First-principles data

Compound	Symmetry	System	Method	Result
ScFeSi	P4/nmm	Cu substituting for Fe, 1 in 8	r2SCAN	density of states within about 0.4 eV of the Fermi energy 0.681 states/eV per atom
CoAl7	P2/m	Ga substituting for Al (site 2 of 5), 1 in 28	r2SCAN	substitution energy 0.10 eV
Fe₂Si (diiron silicide)	P3̄m1	substitutional platinum on the silicon site (PtSi), 1 in 12	PBEsol	density of states within about 0.4 eV of the Fermi energy 0.770 states/eV per atom; spin polarization near EF 20.07 %; net magnetic moment of the simulation cell (spin only) 25.92 Bohr magnetons; largest local spin magnetic moment μ_spin 2.532 Bohr magnetons
Hf3Zr4TaN8	R-3m	Bi substituting for Zr (site 1 of 2), 1 in 8	r²SCAN+SOC	substitution energy 7.17 eV
Si3C2Ge	Pmn21	(100) surface, 9.3 Å film	r2SCAN	E_vac − E_VBM 5.08 eV
La₂Ni₄P₃	I4̄m2	(100)-oriented surface, 7.9 Å film	N12	density of states within about 0.2 eV of the Fermi energy 0.670 states/eV per atom
BaLaMg₅Si₃	Imm2	-	PBEsol	mean atomic volume 23.5 Å^3/atom
TiNbCN	C2/m	(001)-oriented surface, 15.5 Å film	r2SCAN	surface energy per unit area 1.86 J m⁻²